DFT results

* monteponite (CdO), S on the O site (S$_{O}$), 1/16 substitution: AM05 D(E) averaged from about 0.4 eV below to about 0.4 eV above E$_{F}$ 0.215 states/eV per atom
* trigonal Ga$_{3}$Al$_{2}$BAs$_{6}$ in P3m1, #156, neutral Ga on the As site (Ga$_{As}$) (site 5 of 6), 48 atoms per supercell: HSE06 calculated electronic gap between occupied and empty levels 0.000 eV